Computed values

We ran DFT (r2SCAN) on ordered Mg0.5Zn0.5S (R3m, rhombohedral) and found that its calculated minimum vertical band gap is 3.026 eV. We ran DD-PBE0 on Al2InScN4 (C2/m, monoclinic) (biaxially strained by +1.6% in the (100) plane) and found that its calculated minimum vertical band gap is 3.146 eV.